Calculated properties

PET-OMat-S (machine-learned potential) run on La4Co4AlGa (C2) finished: volume per atom = 20.5 A^3/atom